CaTiP2O8 [#12], (100) in-plane biaxial strain of +3.6% / CAM-B3LYP / calculated E$_{gap}$: 7.17 eV
rhombohedral TeS$_{2}$ (tellurium disulfide) [R-3m] / r²SCANh / calculated E$_{gap}$: 0.87 eV
monoclinic C$_{8}$H$_{18}$N$_{4}$O$_{6}$ [P2$_{1}$/c], P = 2 GPa / N12 / calculated E$_{gap}$: 3.65 eV
NbVRu4Zn2 [P4/mmm] / r2SCAN / calculated E$_{gap}$: 0.00 eV